crystal & case & functional & remark & result \\
\hline
polar o-phase (Pca21) Hf$_{0.5}$Zr$_{0.5}$O$_2$ (111) film with 5 layers of metal ions and vacuum on both sides & c-axis polarization, alternating hafnium and zirconium planes, H$_2$O uptake of 3 per 45 Å² per side & r²SCAN+rVV10 & not checked against measurements & mean bond length of O bound to 3 cations (at the polarization's positive face) 2.12 Å; mean Bader charge of O bound to 3 cations (at the polarization's positive face) -1.32 e; mean bond length of O bound to 4 cations (at the polarization's positive face) 2.20 Å; mean Bader charge of O bound to 4 cations (at the polarization's positive face) -1.35 e; mean bond length of OH bound to 1 cation (at the polarization's positive face) 2.09 Å; mean Bader charge of OH bound to 1 cation (at the polarization's positive face) -0.69 e \\
polar o-phase (Pca21) HfO$_2$ (110) film with 8 layers of metal ions and vacuum on both sides & polar axis: c, surface substitution: one O by 2 F, substitutions per face: 3, cell area: 36 Å² & r²SCAN+rVV10 & not checked against measurements; it may have no barrier to the lower form; only metastable & mean bond length of O bound to 3 cations (at the surface) 2.05 Å; mean Bader charge of O bound to 3 cations (at the surface) -1.29 e \\
unsupported (111) nanosheet comprising 5 cationic layers of m-ZrO$_2$ (P21/c) & with 3 adsorbed H$_2$O per face in a 49 Å² surface unit cell & r²SCAN+rVV10 & not checked against measurements & mean bond length of O bound to 3 cations (at the surface) 2.13 Å; mean Bader charge of O bound to 3 cations (at the surface) -1.32 e; mean bond length of O bound to 4 cations (at the surface) 2.19 Å; mean Bader charge of O bound to 4 cations (at the surface) -1.36 e; mean bond length of OH bound to 1 cation (at the surface) 2.11 Å; mean Bader charge of OH bound to 1 cation (at the surface) -0.68 e \\